Computed values

The W interstitial in monoclinic HfO₂ (charge -1, spin 1/2, about C1 symmetry, nucleus: W with 5 O at 2.11 to 2.28 Å and 2 Hf at 2.55 to 2.58 Å, part of the defect and with the most spin) was studied in PBEsol on HSE06 geometries (remark: transition-metal guests' couplings missed their lab check; much of the isotropic part may be the PAW potential's error; the PAW potential made test molecules' isotropic parts too large; the orbital term is left out, and may be large; the isotropic part lacks core polarization), where its isotropic ¹⁸³W hyperfine coupling a equals 1.64 MHz.
W on In's site next to a vacancy of Zn in InGaZnO4 (space group P2/m) (Ga and Zn ordered in rows, charge +2, spin 1/2, on the In site with 6 O at a mean 2.19 Å, about C1 symmetry, nucleus: W with 7 O at 1.80 to 2.38 Å, part of the defect, 4.26 Å from the atom with the most spin) was studied in HSE (remark: transition-metal guests' couplings missed their lab check; not fully relaxed; the PAW potential made test molecules' isotropic parts too large; the isotropic part lacks core polarization; in a test radical the isotropic part was over 25% off the all-electron value), where its isotropic ¹⁸³W hyperfine coupling a equals -0.09 MHz.